cubic LaAlO$_{3}$ (110) grown on cubic ZnS (110)
functional: r2SCAN+rVV10
ideal work of separation (W$_{sep}$): 1.38 J/m²
minimum interfacial distance: 1.99 Å
dipole potential step across the interface: -1.49 eV